| compound | symmetry | method | remark | E_form [eV/atom] |
|---|---|---|---|---|
| monoclinic NbO4Ti | P2_1 | r2SCAN | doubtful: it includes the strain energy of another functional's geometry | -2.87 |
| trigonal Mg4S9Ta2 | P-3c1 | PBEsol | - | -1.15 |
| orthorhombic N2TaV | Imm2 | PBE | - | -1.11 |
| rhombohedral CClLa2 | R-3m | PBEsol | - | -1.08 |
| Si5GeN8 | Pm | PET-OMat-S (machine-learned potential) | - | -0.97 |
| hexagonal BaNbS3 | P6_3/mmc | PET-OMat-S (machine-learned potential) | - | -1.47 |
| hexagonal BN2Sb | P-6m2 | SevenNet-0 (machine-learned potential) | doubtful: it includes the strain energy of another functional's geometry | 0.94 |
| orthorhombic FeIr2NbO8 | Imm2 | PBEsol | - | -1.49 |
| tetragonal Ge2SnV | P-4m2 | LDA | doubtful: it includes the strain energy of another functional's geometry | 0.59 |
| TaRhIr2 | P4/mmm | PBEsol | - | -0.68 |
| rhombohedral MnO3Zr | R-3 | MS2 | doubtful: it includes the strain energy of another functional's geometry | -2.79 |
| Zr2VN3 | P-3m1 | PET-OMat-S (machine-learned potential) | - | -1.50 |